Computed values

formula & symmetry & theory & lead of the best altermagnetic order over the best other [meV per magnetic atom] & mean altermagnetic splitting [eV] & largest altermagnetic splitting [eV] \\
\hline
Ni2PtO4 & Cmmm & PBE+U & 0.5 & 0.056 & 0.62 \\